- ordered Ga$_{0.5}$Al$_{0.5}$N (space group P3m1, No. 156): r2SCAN meta-GGA unit-cell parameter a 3.146 angstrom, length of lattice vector c 15.27 angstrom
- SnGe$_{2}$SeTe$_{2}$ (space group P3m1, No. 156): r2SCAN meta-GGA calculated largest eigenvalue gap in the neighborhood of the Fermi level 0.415 eV, calculated E$_{LUMO}$ − E$_{HOMO}$ 0.415 eV
- Al2TeSe (space group R3m): PBE+D3(BJ) formation energy -0.44 eV per atom
- ordered Hg$_{0.5}$Cd$_{0.5}$S$_{0.5}$Te$_{0.5}$ (space group R3m, No. 160): r2SCAN meta-GGA unit-cell parameter a 4.408 angstrom, length of lattice vector c 21.65 angstrom, density ρ 6.464 g/cc, average distance from each atom to its closest neighbor 2.638 angstrom, min. internuclear distance 2.568 angstrom